Calculated properties

PET-OMat-S (machine-learned potential) gives LaGe2BiO6 (space group R-3m) a Voigt–Reuss–Hill shear modulus of 27.98 GPa, a modulus of elasticity (Hill average) of 72.99 GPa, a Poisson's ratio from the Hill-averaged bulk and shear moduli of 0.304, a polycrystalline longitudinal elastic wave velocity v_l of 4.380 km/s, a transverse elastic wave velocity in the polycrystal of 2.323 km/s and an elastic Debye temperature θ_D of 290.3 K.